DFT results

Nb2W3 in R-3m / DFT (PBEsol) (remark: without LO-TO splitting) / highest zone-center phonon frequency 259 cm⁻¹
PdAl2 in Fm-3m, +3.6% biaxial strain in the (001) plane, other dimensions held / optPBE-vdW (remark: without LO-TO splitting) / highest zone-center phonon frequency 248 cm⁻¹
Be₃HgTe₄ in P-43m, No. 215, +3% biaxial strain parallel to (110) / DFT (r2SCAN) (remark: without LO-TO splitting) / highest zone-center phonon frequency 454 cm⁻¹
ordered Zn₀.₂Hg₀.₈Se₀.₄Te₀.₆ in I-4m2, No. 119 / PET-MAD-S 1.6 (machine-learned potential) (remark: without LO-TO splitting) / highest zone-center phonon frequency 182 cm⁻¹
BaSr₂La in P4/mmm, No. 123 / DFT (r2SCAN) (remark: without LO-TO splitting) / highest zone-center phonon frequency 102 cm⁻¹
ordered Rb₂S₀.₅Se₀.₅ in R-3m, No. 166 / rVV10 (remark: without LO-TO splitting) / highest zone-center phonon frequency 164 cm⁻¹
Au4Cu in I4/mmm / hybrid DFT (HSE06) (remark: without LO-TO splitting) / highest zone-center phonon frequency 184 cm⁻¹
Mo₃SSe₄Te in Cm, No. 8 / GFN1-xTB (tight binding) (remark: doubtful: it relaxed to a cell whose proportions differ from the given one's by over 8%; without LO-TO splitting) / highest zone-center phonon frequency 334 cm⁻¹
TiMoC in Pmn21 / DFT (PBEsol) (remark: without LO-TO splitting) / highest zone-center phonon frequency 696 cm⁻¹
Ti₂CuGe in P4/mmm, No. 123, -0.5% biaxial strain parallel to (001) / DFT (r2SCAN) (remark: without LO-TO splitting) / highest zone-center phonon frequency 330 cm⁻¹
LuAl₂Si₂ in P-3m1, No. 164 / PET-OMat-S (machine-learned potential) (remark: without LO-TO splitting) / highest zone-center phonon frequency 371 cm⁻¹
Mn3Fe2 in P4/mmm / PET-OMat-S (machine-learned potential) (remark: without LO-TO splitting) / highest zone-center phonon frequency 274 cm⁻¹
CsK₂Cu₃As₂ in R-3m, No. 166 / DFT (PBEsol) (remark: without LO-TO splitting) / highest zone-center phonon frequency 293 cm⁻¹
cubic Ti₂C / DFT (PBEsol) (remark: without LO-TO splitting) / highest zone-center phonon frequency 724 cm⁻¹
Li₂BiSbTe₄ in P2/m, No. 10 / DFT (r2SCAN) (remark: without LO-TO splitting) / highest zone-center phonon frequency 198 cm⁻¹
Ba₂Al₆BiSb in Amm2, No. 38 / DFT (r2SCAN) (remark: without LO-TO splitting) / highest zone-center phonon frequency 324 cm⁻¹
HfTiCu in I4mm, No. 107, +1.5% uniaxial deformation along [100] / DFT (r2SCAN) (remark: without LO-TO splitting) / highest zone-center phonon frequency 246 cm⁻¹
YCoAl₂ in Cmcm, No. 63 / hybrid DFT (HSE06) (remark: without LO-TO splitting) / highest zone-center phonon frequency 345 cm⁻¹
TiMnCoSn in F-43m, No. 216, +1.5% biaxial strain parallel to (001) / hybrid DFT (HSE06) (remark: without LO-TO splitting) / highest zone-center phonon frequency 289 cm⁻¹
γ-MoC, +1% biaxial strain parallel to (0001) / DFT (r2SCAN) (remark: without LO-TO splitting) / highest zone-center phonon frequency 593 cm⁻¹
InAl₃N₃As in R3m, No. 160 / MACE-MPA-0 (machine-learned potential) (remark: without LO-TO splitting) / highest zone-center phonon frequency 711 cm⁻¹
Sc4Zr2Al2ON in I4/mmm / DFT (PBEsol) (remark: without LO-TO splitting) / highest zone-center phonon frequency 567 cm⁻¹
BiSc₃Se₆ in Pm, No. 6 / rVV10 (remark: without LO-TO splitting) / highest zone-center phonon frequency 268 cm⁻¹
HfSnSe2Te2 in C2/m, +2% biaxial strain in the (100) plane, other dimensions held / rVV10 (remark: without LO-TO splitting) / highest zone-center phonon frequency 172 cm⁻¹
ScGaAl2N4 in Cmmm, at 4 GPa / DFT (PBEsol) (remark: without LO-TO splitting) / highest zone-center phonon frequency 750 cm⁻¹
InCdSb in P6₃mc, No. 186 / DFT (PBEsol) (remark: without LO-TO splitting) / highest zone-center phonon frequency 123 cm⁻¹
BaHfSb₂O₈ in P-3m1, No. 164 / r2SCAN+D3(BJ)-ATM (remark: without LO-TO splitting) / highest zone-center phonon frequency 941 cm⁻¹
ordered CsCd₀.₅Zn₀.₅F₃ in Fm-3m, No. 225 / hybrid DFT (HSE06) (remark: without LO-TO splitting) / highest zone-center phonon frequency 443 cm⁻¹
Zr₂N₂S in I4/mmm, No. 139 / hybrid DFT (HSE06) (remark: without LO-TO splitting) / highest zone-center phonon frequency 634 cm⁻¹
Cu₂CdSiS₄ in Pmn2₁, No. 31 / DFT (PBEsol) (remark: without LO-TO splitting) / highest zone-center phonon frequency 512 cm⁻¹
ordered In₀.₄Ga₀.₆Sb₀.₄As₀.₆ in Imm2, No. 44 / DFT (r2SCAN) (remark: without LO-TO splitting) / highest zone-center phonon frequency 248 cm⁻¹
ordered RaZn₂As₀.₅P₁.₅ in Amm2, No. 38 / PET-MAD-S 1.6 (machine-learned potential) (remark: without LO-TO splitting) / highest zone-center phonon frequency 281 cm⁻¹